Calculations on AgTe2 (Pa-3) with r²SCAN yield a D_calc of 6.98 g cm⁻³, a ΔE vs. competing phases of 13 meV/atom, an atomization energy per atom of 2.50 eV/atom and a density of states at the Fermi level of 0.59 per eV per atom.